DFT results

| Formula | Case | Method | Remark | Transition-state energy relative to that on the clean surface, both referenced to the gas phase [eV] |
|---|---|---|---|---|
| HF* → F* + H* on F-precovered Rh(111) (11.9 F atoms/nm²) | surface cell area 1.01 nm² | RPBE//rev-vdW-DF2 | the barrier may be too high, as the path starts above the reactants' lowest state; a lower path, on which other bonds change too, may exist; only an estimate, as no saddle converged; it binds differently on the clean surface | 2.03 |
| SiH(CH₃)₃* → Si(CH₃)₃* + H* on Mo(110) precovered with 5.3 I/nm² | surface cell area 1.12 nm² | RPBE//rev-vdW-DF2 | the clean surface's value is doubtful; it binds differently on the clean surface | 1.17 |
| reaction Zn(C2H5)2* → Zn(C2H5)* + C2H5* on Ru(0001) precovered with 3.1 Me-amd per nm² | 1.59 nm² cell, Me-amd: N,N'-dimethylacetamidinate | optB88-vdW//rev-vdW-DF2 | the same calculation in rev-vdW-DF2 missed its lab check on clean surfaces' barriers; the clean surface's cell may differ in width; the clean surface's value is doubtful | 0.53 |
| reaction Ir(C2H4)2(acac)* → Ir(C2H4)2* + acac* on Ir(111) precovered with 5.6 CO per nm² | 1.61 nm² cell, acac: acetylacetonate | RPBE//rev-vdW-DF2 | DFT didn't follow the whole path; it binds differently on the clean surface | 2.25 |